| crystal | symmetry | system | functional | result |
|---|---|---|---|---|
| Rb₂Ga₂SiGe | P6̄m2 | +2% biaxial strain in the (0001) plane | GGA-PBEsol | strain energy 8.586 meV/atom; average in-plane stress (tensile positive) 2.203 GPa |
| Sn₃Si₅GeC₃ | Cm | -3% biaxial strain in the (001) plane | vdW-DF2 | strain energy 24.05 meV/atom; average in-plane stress (tensile positive) -6.789 GPa |
| Li₂TaNbO₆ | Amm2 | +0.5% biaxial strain in the (001) plane | vdW-DF2 | strain energy 0.289 meV/atom; average in-plane stress (tensile positive) 0.625 GPa |
| Cs₂PbCl₂At₂ | I4/mmm | -1% uniaxial strain along [110] | GGA-PBEsol | strain energy 0.296 meV/atom; longitudinal stress in uniaxial tension (+) or compression (−) -0.218 GPa |
| In5AlAs2Sb4 | P3m1 | +2% biaxial strain in the (0001) plane | MACE-MPA-0 (machine-learned potential) | strain energy 7.127 meV/atom; average in-plane stress (tensile positive) 1.703 GPa |
| Nb₂AlC | R3̄m | +3% biaxial strain in the (0001) plane, other dimensions held | PET-MAD-S 1.6 (machine-learned potential) | strain energy 28.63 meV/atom; average in-plane stress (tensile positive) 9.761 GPa |
| BaSrHf2O6 | R3 | +2.25% shear strain between [0001] and [11-20] | r²SCAN | strain energy 1.077 meV/atom; shear stress component 0.996 GPa |
| Zr₂InN | P6₃/mmc | -1.5% biaxial strain in the (0001) plane | PET-OMat-S (machine-learned potential) | strain energy 6.185 meV/atom; average in-plane stress (tensile positive) -3.817 GPa |